Computed values

We ran DFT-r2SCAN on AuDyNi4 (F-43m) (remark: 4f levels left out) and found that its density of states at the Fermi level with spin-orbit coupling is 0.86 per eV per atom.
When Hf3Mg2Zr2 (Cmmm) is calculated with DFT-r2SCAN, the density of states at the Fermi level with spin-orbit coupling is 0.83 per eV per atom and the SOC-corrected cohesive energy is 4.61 eV/atom.
When Cu5IrZr6 (Cmmm) is calculated with DFT-r2SCAN, the density of states at the Fermi level with spin-orbit coupling is 0.85 per eV per atom and the SOC-corrected cohesive energy is 5.22 eV/atom.
We ran DFT-r2SCAN on AgAuZr2 (P4mm) and found that its density of states at the Fermi level with spin-orbit coupling is 0.52 per eV per atom.
When YPtCuAl2 (I4mm) is calculated with DFT-r2SCAN, the density of states at the Fermi level with spin-orbit coupling is 0.51 per eV per atom and the SOC-corrected cohesive energy is 4.88 eV/atom.
We ran DFT-r2SCAN on BIr2RuY (P4/mmm) and found that its density of states at the Fermi level with spin-orbit coupling is 0.32 per eV per atom and its SOC-corrected cohesive energy is 6.44 eV/atom.
When AlAu2Mg2 (P4/mbm) is calculated with DFT-r2SCAN, the density of states at the Fermi level with spin-orbit coupling is 0.32 per eV per atom.
We ran DFT-r2SCAN on GeHfNi2 (P6_3/mmc) and found that its density of states at the Fermi level with spin-orbit coupling is 0.74 per eV per atom.
We ran DFT-r2SCAN on hexagonal ReB2 (P63/mmc) and found that its density of states at the Fermi level with spin-orbit coupling is 0.20 per eV per atom.
When As2Se3Sn6Te (C2/m) is calculated with r2SCAN+rVV10, the density of states at the Fermi level with spin-orbit coupling is 0.41 per eV per atom.
We ran DFT-r2SCAN on Sr2Ir3PdSi4 (P-4m2) and found that its density of states at the Fermi level with spin-orbit coupling is 0.56 per eV per atom.
When Au2Cu2Mg (C2/m) is calculated with DFT-r2SCAN, the density of states at the Fermi level with spin-orbit coupling is 0.28 per eV per atom.
We ran DFT-r2SCAN on HfCr2Al4 (I4/mmm) and found that its density of states at the Fermi level with spin-orbit coupling is 0.16 per eV per atom and its SOC-corrected cohesive energy is 4.18 eV/atom.
We ran r2SCAN+rVV10 on Bi6Sn2Sr5 (Pbam) and found that its density of states at the Fermi level with spin-orbit coupling is 0.11 per eV per atom.
We ran r2SCAN+U+rVV10 on Ag3MoI2Br6 (C2/m) and found that its density of states at the Fermi level with spin-orbit coupling is 0.47 per eV per atom.
When Am4O10Zr (R-3m) is calculated with DFT-r2SCAN, the density of states at the Fermi level with spin-orbit coupling is 0.73 per eV per atom.